DFT results

crystal & symmetry & functional & ⟨d⟩ from the Ir site to its 6 NNs [angstrom] \\
\hline
Zr2Co2NiIr & C2/m & r2SCAN & 2.509 \\
LaIrCo2 & C2/m & r2SCAN & 2.452 \\
iridarsenite (iridium diarsenide) & - & r2SCAN & 2.475 \\